Calculations on the (11-20) surface of hexagonal SrFCl (space group P63/mmc) (6.2-Å-thick slab) with PBEsol yield a surface energy γ of 0.61 J/m^2. With r2SCAN, we obtain for the (11-20) surface of trigonal GaAl2PAs2 (space group P3m1) (4.0-Å-thick slab) (remark: doubtful: it includes the strain energy of another functional's geometry) a surface energy γ of 0.68 J/m^2. Calculations on the (010) surface of SnPb2Mg3Se6 (space group C2/m) (12.4 Å film) with r2SCAN yield a surface energy γ of 0.43 J/m^2. With r2SCAN, we obtain for the (101) surface of rutile magnesium fluoride (5.2-Å-thick slab) a surface energy γ of 0.88 J/m^2. With PBE, we obtain for the (10-10) surface of hexagonal FeBC (space group P63mc) (9.4-Å-thick slab) (remark: doubtful: the cells may differ in a second way, such as a distortion that only some of them made, so their differences needn't come from the stated change) a surface energy γ of 1.91 J/m^2. Calculations on the (100) surface of Y2BiO2 (space group I4/mmm) (3.9 Å film) with r2SCAN yield a surface energy γ of 0.94 J/m^2. Calculations on the (110) surface of monoclinic RuCoSi4 (space group C2/m) (7.1-Å-thick slab) with PBE (remark: doubtful: it includes the strain energy of another functional's geometry) yield a surface energy γ of 1.73 J/m^2. Calculations on the (001) surface of WNbSi4 (space group I41/amd) (12.0 Å film) with r2SCAN (remark: doubtful: it includes the strain energy of another functional's geometry) yield a surface energy γ of 2.25 J/m^2.